compound & space group & case & method & remark & result \\
\hline
Ru & P6_3/mmc & boron interstitial at a coherent twin boundary (CTB) lying on (10-11) & PBEsol on r2SCAN geometries & not checked against measurements & ΔE_seg, most favourable site in the fault, negative values favouring segregation -0.503 eV \\
SiC & P6_3mc & Si_C substitutional defect at a (0001) double Shockley SF (DSSF) with (6,2) stacking, 4H polytype, Zhdanov stacking sequence running towards the silicon face, in the 0 charge state & PBEsol on rescaled r2SCAN geometries (VASP) & not checked against measurements & E_seg (site nearest the SF plane vs. bulk k site, negative = bound) 0.033 eV; E_seg at the lowest-energy site near the fault (referenced to the cubic site in the bulk, negative means bound) 0.022 eV \\